Computed values

optB86b-vdW run on Mo4Ti (R-3m, #166), (0001) face, 13.6 Å thin film finished: density of states within about 0.2 eV of the Fermi level = 0.691 states/eV per atom
DFT-LDA run on La2Sb (Pnma, #62), (110) face, 8.1 Å thin film finished: density of states within about 0.2 eV of the Fermi level = 1.089 states/eV per atom
r2SCAN meta-GGA run on TiZr2HfN4 (C2/m, #12) finished: density of states within about 0.2 eV of the Fermi level = 0.362 states/eV per atom
r2SCAN meta-GGA run on hexagonal tantalum heminitride (P-31m, #162), (10-11) face, 10.0 Å thin film finished: density of states within about 0.2 eV of the Fermi level = 0.567 states/eV per atom
GGA-PBEsol run on Pd3Ta2 (I4/mmm, #139) finished: density of states within about 0.2 eV of the Fermi level = 0.660 states/eV per atom, shear modulus (Hill average) = 81.14 GPa, Young's modulus (Hill average) = 216.5 GPa, elastic constant C11 = 357.8 GPa, elastic constant C12 = 114.1 GPa, elastic constant C13 = 173.8 GPa
TM run on Ti5Cu (Cmmm), (100) surface, 4.0 Å film finished: density of states within about 0.2 eV of the Fermi level = 1.510 states/eV per atom
rVV10 run on PtHfSe2Te2 (Cm, #8) finished: density of states within about 0.2 eV of the Fermi level = 0.247 states/eV per atom
r2SCAN+SOC run on SnBa3N (P6_3/mmc, #194), (11-20) face, 7.6 Å thin film finished: density of states within about 0.2 eV of the Fermi level = 0.924 states/eV per atom
GAM run on CoMn2V3 (P4/mmm, #123), (110) face, 8.1 Å thin film (remark: doubtful) finished: density of states within about 0.2 eV of the Fermi level = 1.168 states/eV per atom, spin polarisation near the Fermi level = -14.35 %, largest spin moment on one atom = 2.446 μB
HSE06 hybrid DFT run on Co4IrRu (Amm2, #38), (010) face, 7.8 Å thin film (remark: doubtful: the cells may be in different spin or electronic states, so their differences needn't come from the stated change) finished: density of states within about 0.2 eV of the Fermi level = 0.332 states/eV per atom, spin polarisation near the Fermi level = 11.95 %
GGA-PBEsol run on PtPu (Cmcm, #63), (001) face, 8.5 Å thin film finished: density of states within about 0.2 eV of the Fermi level = 4.285 states/eV per atom, spin polarisation near the Fermi level = 88.51 %, largest spin moment on one atom = 5.019 μB
r2SCAN+SOC run on PdPtSc2 (Fm-3m, #225), (110) face, 11.5 Å thin film finished: density of states within about 0.2 eV of the Fermi level = 0.610 states/eV per atom